Calculated properties

## AgTi2 in I4/mmm, no. 139
SevenNet-l3i5 (machine-learned potential) results
cell volume per atom: 17.4 Å3/atom

## CuCo in Pmma
PBEsol results
lowest zone-center optical phonon frequency (negative if imaginary): 108.0 1/cm

## C4Hf2VW in C2/m, no. 12
SevenNet-0 (machine-learned potential) results
compression modulus: 284 GPa

## CoInPd4 in Cmmm, no. 65, at the lattice parameters of AuPd4In
PBEsol results
compression modulus: 124 GPa

## MgSe3SiTeTl2 in Cm, no. 8
LDA results
remark: doubtful: it includes the strain energy of another functional's geometry
formation enthalpy: -0.58 eV atom⁻¹

## Mo2NbW5 in Cmmm, no. 65, at the lattice parameters of Ta2NbW5
PET-MAD-S 1.6 (machine-learned potential) results
compression modulus: 188 GPa

## CoAl5 in P-62m
SCAN+rVV10 results
cell volume per atom: 14.2 Å3/atom

## platinum pernitride in Pa-3, no. 205, +1.6% (001) biaxial strain, out-of-plane dimension fixed
TASK results
electron effective mass: 0.47 m_e